compound  symmetry  functional  real part ε1 of the complex permittivity for 633 nm light  imaginary part of the relative permittivity at 633 nm
Ag5BiSe6  C2/m  DFT-r2SCAN  -0.82  6.9
Y2PdAu8  Immm  DFT-r2SCAN  -0.20  17
MgGaAlGe  R3m  DFT-r2SCAN  11  19
YZr2RhPt2Zn3  Amm2  DFT-r2SCAN  1.7  19
CaMg8Al4  I4/mmm  DFT-r2SCAN  -26  22
Ba2BiMnO6  Fm-3m  r²SCAN+U  4.7  6.5
La3BiN  Pm-3m  r²SCAN+rVV10  -0.68  8.2
Sc2CuSe  Cmcm  DFT-r2SCAN  -1.7  7.7
CaRhGa2  Cmcm  DFT-r2SCAN  -6.7  9.0
SrRuRhB2  I-4m2  DFT-r2SCAN  9.1  10
Sr3Ir3Ga8  Immm  DFT-r2SCAN  -0.11  17
SrLa4P5  Immm  r²SCAN+rVV10  4.8  5.9
Au4ZnIn  P21/m  DFT-r2SCAN  -19  14
Zr2VZnN  P4/mmm  DFT-r2SCAN  8.1  29
Co3CdN  Pm-3m  DFT-r2SCAN  -0.75  19
Rb2LaF6  P-62m  DFT-r2SCAN  1.6  0.17
Y2Rh4GaSi3  P-4m2  DFT-r2SCAN  -2.3  12
BaMgRh  P4/nmm  DFT-r2SCAN  -3.4  20
SrZrRh2  P4/mmm  DFT-r2SCAN  -1.3  13
TaAlGe  F222  DFT-r2SCAN  7.7  22
PtZnSi  Pnma  DFT-r2SCAN  -4.6  17
La3Y2Ag3  Immm  DFT-r2SCAN  -4.3  15
MgPt6In  P4/mmm  DFT-r2SCAN  4.0  31
LaAg3Al2  P6/mmm  DFT-r2SCAN  -6.2  18